Calculated properties

CSi2 (space group Imm2) by GGA-PBE → electronic DOS in a window of about ±0.2 eV centered on the Fermi energy 0.140 states/eV per atom
TaVC2 (space group P4/mmm), (110) surface, 10.8 Å film by r²SCAN → electronic DOS in a window of about ±0.2 eV centered on the Fermi energy 0.506 states/eV per atom